Calculated properties

According to r2SCANh, trigonal NaScGaZr2N5 (P3m1, trigonal) has a net magnetic moment of 0.00 μB/atom.
According to r2SCAN+U, LiV8O12 (Cc) has a density of 4.51 g/cm³ and an energy above competing phases of 16 meV/atom.
At the r2SCAN+U level, Li4MnO3 (P63/mmc) shows a volume of 9.5 Å³/atom.
According to r2SCAN+U, cubic Mo2O3 (Ia-3, cubic) has a shear modulus of 60 GPa and a Young's modulus of 162 GPa.
At the r2SCAN+rVV10 level, CrSi2O2N3 (Imm2) shows a volume of 11.9 Å³/atom.
According to DFT (r2SCAN), tetragonal V2RuAu (I4/mmm, tetragonal) has a net magnetic moment of 0.00 μB/atom.
According to DFT (r2SCAN), MnGeO4 (I41md) has a largest altermagnetic splitting of 0.38 eV, a mean altermagnetic splitting of 0.079 eV and a lead of the best altermagnetic order over the best other of 0.0 meV per magnetic atom.
At the DFT (r2SCAN) level, the (100) surface plane of tetragonal LaRh4Si4 (I4/m, tetragonal) shows a surface energy of 0.82 J/m2.
At the DFT (r2SCAN) level, monoclinic Mn3Ni3N2 (C2, monoclinic) shows a shear modulus of 63 GPa and a Young's modulus of 162 GPa.
According to DFT (r2SCAN), the (103) surface plane of orthorhombic BiGa2OF7 (Imm2, orthorhombic) has a surface energy of 0.50 J/m2.
According to DFT (r2SCAN), Ca2WAl (Imma) (remark: the magnetic order is undecided) has a largest atomic moment of 0.04 μB, a magnetisation of 0.02 T and a size of the spin polarisation at Fermi level of 1 %.
At the r2SCAN+U level, orthorhombic Ni3VO5 (Pbcm, orthorhombic) shows a volume of 10.0 Å³/atom.
According to DFT (r2SCAN), triclinic Y2Cr3S12 (P-1, triclinic) has a density of 3.39 g/cm³, an energy above competing phases of 139 meV/atom and a cohesive energy of 4.22 eV/atom.
According to r2SCAN+rVV10, monoclinic ZnAl2SnO6 (P2_1/c, monoclinic) has a volume of 9.8 Å³/atom.
At the r2SCAN+rVV10 level, MnGaAlTe3Se (Pmn21) shows a theoretical band gap of 0.47 eV.
According to r2SCAN, from the Fermi surface, rock-salt ThN (Fm-3m) has a mean plasma frequency of 6.70 eV.
According to HSE06 fit to orders, Monte Carlo, triclinic Co2TaO5 (P-1, triclinic) (transition: Néel) has a Néel temperature by the fit to orders in HSE06 of 32 K.
According to DFT (r2SCAN), rhombohedral MgMo2O7 (R-3, rhombohedral) has a bulk modulus of 15 GPa.
At the DFT (r2SCAN) level, trigonal Li6O2(O2) (P3_112, trigonal) shows a theoretical band gap of 4.05 eV.
According to DFT (r2SCAN), Pt2CoGa (I4/mmm) has a formation energy of -0.44 eV/atom.
According to DFT (r2SCAN), trigonal MnIr3Ga2 (P-3m1, trigonal) has a gain of a spin spiral over the lowest collinear order of 0.0 meV per magnetic atom, a twist of the spin spiral of 0 ° per nm, an angle from collinear of the spiral's nearest spins that turn of 0.00 ° and a share of a twist's cost that competing couplings take away of 25 %.
According to DFT (r2SCAN), the (110) surface of Os3CuAl6 (P4/mmm) has a surface energy of 2.02 J/m2.
At the DFT (r2SCAN) level, orthorhombic CaIrO3F (Pbcn, orthorhombic) shows a formation energy of -2.09 eV/atom.
According to DFT (r2SCAN), the (120) surface of Co3MoN4 (Pmn21) has a surface energy of 1.22 J/m2.